Mo(110) (clean surface), reaction BuSH → C4H9S* + H* (BuSH = butanethiol), slab cell with a surface area of 1.12 nm² | rev-vdW-DF2//r2SCAN+rVV10 (remark: not checked against measurements) | ΔE_rxn (separated reactants → adsorbed products) -3.44 eV
amorphous 3:2:1 indium-gallium-zinc oxide, O atom (bonded to 3 Ga; 3.71 Å from the defect) at an O vacancy (charge +2; the missing O was bonded to 4 In; nearest metals In at 2.4 Å, In at 2.6 Å, In at 2.6 Å, In at 2.7 Å and Ga at 3.8 Å) | HSE06 on r2SCAN geometries (remark: such values missed their lab check; a learned potential made the glass) | C_Q(¹⁷O) 5.78 MHz
TiC in Fm-3m, Cu diffusion via vacancies, C-site substitutional–vacancy pair, vacancy also on the C site | RPBE on r2SCAN geometries (remark: not checked against measurements) | impurity–vacancy binding energy (positive if attractive) 0.10 eV
amorphous InGaZnO4 with 6.9 OH per nm², reaction O-Si(SiCl3)Cl2* + H2O → O-Si(SiCl3)Cl(OH)* + HCl (co-reactant's ligand exchange; following O-H* + Si2Cl6 → O-Si(SiCl3)Cl2* + HCl; the grafted Si is bonded to one O of the surface; SiCl3 = trichlorosilyl), 1.16 nm² cell | transition-state theory on RPBE//r2SCAN+rVV10 (remark: r2SCAN+rVV10 missed its lab check on barriers; one patch of a glass that a learned potential made) | log10(rate/s⁻¹) per free site from the gas at 1 Torr, 100 °C -8.1 | log10(rate/s⁻¹) per free site from the gas at 1 Torr, 200 °C -6.0 | log10(rate/s⁻¹) per free site from the gas at 1 Torr, 300 °C -4.6 | log10(rate/s⁻¹) per free site from the gas at 1 Torr, 400 °C -3.6
gaseous ReF | ωB97M(2)//PBE0-D3(BJ) (remark: a ground state's spin is unsure) | energy of the septet relative to the quintet 14.6 kJ/mol
α-quartz SiO2 in P3221, Cu on Si's site | r2SCAN with HSE06 band edges (remark: this method missed its lab check) | lower limit of the stable charge states -2 e
Nb2AlC MAX phase in P63/mmc | r2SCAN + Boltzmann transport (remark: this method missed its lab check) | phonon-limited electrical resistivity along a at 373 K 16.0 micro-ohm cm | electron-phonon resistivity at 373 K along [001] 78.7 micro-ohm cm | phonon-limited electrical resistivity at 373 K, averaged over directions 21.8 micro-ohm cm
diamond (111) slab with every top-layer C capped by a single H, band of the antisymmetric C-H stretch of CH3 bonded to Si (6 modes per cell) at the reacting site after the step C-H* + SiMe3(NMe2) → C-SiMe3* + HNMe2, A_cell = 0.9 nm² | rev-vdW-DF2 (remark: the product may have lower forms) | intensity-weighted harmonic frequency ΣI_iω_i/ΣI_i 2999 cm^-1